DFT-PBE gives hexagonal CsCrI₃ (caesium chromium triiodide) (P6₃/mmc) a largest spin moment on one atom of 4.093 μB. In the lab, CsCrI3 (β, Pbcn) shows an ordered moment of 3.16 μB (for Cr, 1.2 K, neutron diffraction).